PET-MAD-S 1.6 (machine-learned potential) predicts that PbZnSe₂ (No. 156) has a formation energy from the elements of -0.61 eV atom⁻¹.